DFT results

LaPt4Zn6 (space group P-6m2) | r²SCAN | calculated bandgap: 0.0 eV
C5H8O3S2 (space group P21/c) | r²SCAN+rVV10 | formation energy relative to the convex hull: 175 meV atom⁻¹ | atomization energy per atom: 4.39 eV/atom | volumetric mass density: 1.56 g/cc
Ba4UTi3O12 (space group I4/mmm) | r²SCAN+U shifted to the HSE06 gap | refractive index extrapolated to infinite wavelength: 2.35 | ion-clamped dielectric constant: 5.54 | refractive index at 589 nm: 2.14 | long-wavelength birefringence: 0.200 | double refraction for 589 nm light: 0.205 | direct absorption onset at α = 1 μm⁻¹: 1.46 eV
Rb3V3O8 (space group P-3m1) | r²SCAN+U | ΔHf: -2.4 eV/atom
YPd3B (space group P4mm) | r²SCAN | unscreened Drude plasma frequency ħω_p: 4.21 eV | energy of the lowest-lying plasmon: 7.87 eV | −ε′/ε″ (633 nm): 0.07 | opaque-surface solar absorptance α_sol: 41 % | VLT (10 nm film): 22 % | hyperbolic spectral bandwidth Δ(ħω): 0.00 eV
Mn4CoRu3 (space group P4/mmm) | r²SCAN | imaginary part of the interband dielectric function at 3 eV: 22 | imaginary part of the interband dielectric function at 5 eV: 9.2
PuGe3 (space group Pm-3m) | r²SCAN | calculated bandgap: 0.0 eV
CoNi9Cu2 (space group P4/mmm) | r²SCAN | stiffness matrix element C11: 278 GPa | stiffness matrix element C12: 176 GPa | stiffness matrix element C13: 175 GPa | stiffness matrix element C33: 280 GPa | stiffness matrix element C44: 136 GPa | stiffness matrix element C66: 137 GPa